Computed values

crystal & symmetry & system & functional & remark & zinc-67 hyperfine interaction along the principal axis of weakest coupling [MHz] & intermediate-magnitude principal value of the ⁶⁷Zn hyperfine tensor [MHz] & ⁶⁷Zn A-tensor principal value (largest by magnitude) [MHz] \\
\hline
wurtzite ZnO & P63mc & Cu on Zn's site next to S on O's site, charge +2, spin 1/2, about C1 symmetry, nucleus: Zn with 4 O at 1.91 to 2.03 Å and 1 Cu at 2.59 Å, 2.59 Å from the atom with the most spin & HSE06 & the isotropic part lacks core polarization & -5.63 & -7.54 & -8.61 \\